Calculated properties

NbAlMo [No. 156], (11-20) surface, 6.8 Å slab by revPBE (remark: doubtful: it includes the strain energy of another functional's geometry) → γ<sub>surf</sub> 2.1 J/m^2
NiAl<sub>6</sub> [No. 166], (11-20) surface, 4.2 Å slab by PBEsol → γ<sub>surf</sub> 1.3 J/m^2
Ge<sub>2</sub>BiSbTe<sub>5</sub> [No. 8] by PBEsol → average distance between Sb and its 6 nearest neighbours 3.051 Å, average distance between Bi and its 6 nearest neighbours 3.095 Å
MgZn3O4 [R3m] by PBEsol → lattice constant a 3.229 Å, length of lattice vector c 31.49 Å, crystallographic density D<sub>x</sub> 4.982 g/cm3, average nearest-neighbor distance 1.971 Å, shortest interatomic distance 1.964 Å